Simulation summary

Formula & Symmetry & System & Functional & Remark & Result \\
\hline
clean copper (111) surface & - & tetrakis(ethylmethylamido)hafnium adsorbed, surface cell area 1.48 nm² & transition-state theory on optB88-vdW//r2SCAN+rVV10 & not checked against measurements & Arrhenius parameter E$_{a}$ of molecular desorption at 250 °C 1.45 eV; log10[k$_{des}$,mol (s⁻¹)] at 150 °C 4.3; log10[k$_{des}$,mol (s⁻¹)] at 250 °C 7.7; log10[k$_{des}$,mol (s⁻¹)] at 350 °C 9.9; log10[k$_{des}$,mol (s⁻¹)] at 450 °C 11.5 \\
C & Fd-3m & Mn migration by the interstitial mechanism, path: the lowest for long-range travel, charge 0 & PBEsol & a change of spin could lower the barrier & diffusion barrier 2.20 eV \\
bare W(110) & - & AlCl3 adsorbed on a full inhibitor layer of butanethiol (bound by BuSH → C4H9* + S* + ½ H2; 2.7 per nm²), less one molecule per cell,, 1.48 nm² cell & optB88-vdW//r2SCAN+rVV10 & not checked against measurements & E$_{ads}$ of the molecule (negative = bound) -2.36 eV \\
gas-phase dissociative electron attachment e⁻ + NMe2Pr → CH2NMe2 + C2H5⁻ & - & parent molecule: N,N-dimethylpropylamine & PBE0-D3(BJ)//ωB97X-D3(BJ) & not checked against measurements & 0 K thermochemical threshold energy 3.58 eV \\